First-principles data

rev-vdW-DF2 gives Mg adatom on a freestanding 2H-MoSe2 monolayer (remark: not checked against measurements) a binding energy of the free neutral atom to the sheet (positive if bound) of 0.37 eV.

HSE06 gives adsorbed Pd atom (Pd_ad) on free-standing monolayer 1T-PtS2 (remark: not checked against measurements) a binding energy of the free neutral atom to the sheet (positive if bound) of 1.70 eV.